According to DFT-PBEsol, a Pt adatom on Ru(10-10) has a distance to the nearest Ru atom (at the easiest hop's saddle) of 2.39 Å, a height above the clean surface's outermost atom (at the easiest hop's saddle) of 1.55 Å, a Bader charge (at the easiest hop's saddle) of -0.40 e and a magnitude of its Hirshfeld spin moment (at the easiest hop's saddle) of 0.00 μB.